Computed values

scandium indium gallium nitride Sc₃In₂GaN₆ in P3m1, No. 156, shear strain of +1.12% between the [11̄00] and [0001] directions by GW (G₀W₀@HSE06) -> calculated lowest direct bandgap 2.492 eV
GeSiC2 in P-6m2, +1.5% uniaxial strain along [1-100] by PBEsol+D3 -> calculated lowest direct bandgap 1.701 eV
MgCd5S6 in P3m1 by HSE06 -> calculated lowest direct bandgap 2.388 eV
LiTiRhPb intermetallic in F4̄3m, No. 216 by LDA -> calculated lowest direct bandgap 1.346 eV
NiAs-type baria in P6₃/mmc, No. 194, (101̄0) in-plane biaxial strain of -1% by HSE06 -> calculated lowest direct bandgap 3.771 eV; vs experiment: unstrained BaO (NaCl type, Fm-3m): smallest direct gap = 3.98 eV (single crystal, 2 K, direct gap at X point)
C4S6 in P21/c by HSE06+D3(BJ) -> calculated lowest direct bandgap 2.355 eV
strontium hafnium tin oxide Sr₂HfSnO₆ in C2/m, No. 12 by DD-r2SCANH -> calculated lowest direct bandgap 7.251 eV
AgCNS in R3m, +1.5% uniaxial strain along [1-100], other dimensions held by r2SCAN+SOC -> calculated lowest direct bandgap 2.949 eV
Ba2SrSO6 in Fm-3m, at 3 GPa by sX-LDA -> calculated lowest direct bandgap 5.556 eV
Pb3Sn2S4Se in R3m, +0.8% biaxial strain in the (0001) plane by HISS -> calculated lowest direct bandgap 0.526 eV
tungsten tetrachloride oxide in I4, No. 79, (001) in-plane biaxial strain of +0.5% by SOGGA -> calculated lowest direct bandgap 2.017 eV
K₂La₂SSe₃ in P3m1, No. 156 by PBEsol -> calculated lowest direct bandgap 2.503 eV
Mg₂GeSiN₄ in I4̄, No. 82 by GW (G₀W₀@HSE06) -> calculated lowest direct bandgap 5.382 eV
InAl₃As₃Sb in P3m1, No. 156 by HSE06 -> calculated lowest direct bandgap 1.081 eV
scheelite SrWO4 in I41/a, -0.75% uniaxial strain along [110] by GLLB-SC -> calculated lowest direct bandgap 6.990 eV
magnesium bismuth oxide MgBi₄O₈ in P1̄, No. 2 by HISS -> calculated lowest direct bandgap 2.803 eV
Mg₂Al₂Te₄Se in P3̄m1, No. 164, -1% uniaxial strain parallel to [11̄00] by r2SCAN+rVV10 -> calculated lowest direct bandgap 1.452 eV
magnesium beryllium tin arsenide MgBeSn₂As₄ in I4̄, No. 82 by SCAN0 -> calculated lowest direct bandgap 1.929 eV
CdHg3STe3 in Amm2 by HISS -> calculated lowest direct bandgap 0.490 eV, directionally averaged hole effective mass (harmonic mean) 0.116 m0
strontium tungsten oxide SrW₂O₆ in C2/m, No. 12, (001) in-plane biaxial strain of -0.5% by HISS+SOC -> calculated lowest direct bandgap 3.119 eV, strain energy per atom 0.782 meV per atom, average in-plane stress (tensile positive) -1.737 GPa
PN₂Cl₅ in P1, No. 1 by DD-RSH-CAM -> calculated lowest direct bandgap 6.286 eV
ordered Mg₀.₂₅Zn₀.₇₅F₂ in Immm, No. 71 by HSE06 -> calculated lowest direct bandgap 6.907 eV
Sr₂MgTeO₆ in C2/m, No. 12 by HSE06 -> calculated lowest direct bandgap 4.516 eV
TiZr₂S₂Se₄ in C2/m, No. 12, (010) in-plane biaxial strain of +2.25% by HSE06+D3(BJ) -> calculated lowest direct bandgap 0.902 eV
tellurium(VI) oxide in R3̄c, No. 167 by r2SCAN0+SOC -> calculated lowest direct bandgap 4.010 eV
barium strontium germanide BaSrGe in F4̄3m, No. 216 by LC-ωPBE -> calculated lowest direct bandgap 4.554 eV
In₃Al₄P₄As₃ in R3m, No. 160, at p = 3 GPa by DD-r2SCANH -> calculated lowest direct bandgap 2.205 eV
sodium silver zirconium sulfide NaAg₃ZrS₄ in P4̄3m, No. 215 by HSE06 -> calculated lowest direct bandgap 2.979 eV, directionally averaged hole effective mass (harmonic mean) 0.759 m0, G_H 14.10 GPa, isotropic Young's modulus in the Voigt–Reuss–Hill (VRH) scheme 36.78 GPa, elastic stiffness coefficient c11 60.18 GPa, elastic stiffness coefficient c12 16.87 GPa
ordered Mg₀.₅Hg₀.₅S in P4̄m2, No. 115, -1% uniaxial strain parallel to [100] by revM06 -> calculated lowest direct bandgap 3.558 eV, strain energy per atom 0.395 meV per atom, uniaxial tensile stress (negative in compression) -0.466 GPa
PdTeO₄ in C2/c, No. 15 by EV93 -> calculated lowest direct bandgap 0.961 eV
KSbTe2 in R-3m by r2SCAN -> calculated lowest direct bandgap 1.420 eV
Mg₂Hg₂Se₃Te in R3m, No. 160, (112̄0) in-plane biaxial strain of +2% by r2SCAN -> calculated lowest direct bandgap 0.258 eV